Computed values

At the r²SCAN level, Sr3Zn2Al7 [R-3m] (remark: metallic, and in good metals electrons carry most of the heat) shows a Pugh ratio (K/G) of 1.31, a longitudinal elastic wave velocity (vl) of 5.60 km/s, a transverse sound velocity of 3.45 km/s, an average speed of sound of 3.80 km/s, a T_Debye of 408 K and a minimum lattice thermal conductivity of 0.90 W m-1 K-1.